Compound & Symmetry & Case & Method & Density of states within about 0.2 eV of the Fermi energy [states/eV per atom] \\
\hline
MoZrN & P4/nmm, no. 129 & (100) surface, t$_{film}$ = 8.0 Å & r2SCAN+SOC & 0.648 \\
ZnIr$_3$V$_2$ & P4/mmm, no. 123 & - & HSE & 0.680 \\